DFT results

Crystal  Case  Method  Remark  ΔBE(Ti 2p3/2) vs. gas-phase TiCl4 (reference Ti bonded to 4 Cl) [eV]
zb-ZnS(110) with one H2S per outermost Zn, 1/3 dissociated into SH + H  Ti atom (in Cl3Ti; bonded to 3 Cl, and to S of the surface) of the adsorbed product of the step S-H* + TiCl4 → S-TiCl3* + HCl, coverage 0.82 per nm²  HSE06 ΔSCF on r2SCAN+rVV10 geometries  not checked against measurements; the surface is metastable, as it has a lower form; the product may have lower forms; less sure, as electrons probably drifted into a level that the hole pulls down; less sure for a transition metal in a compound  -3.16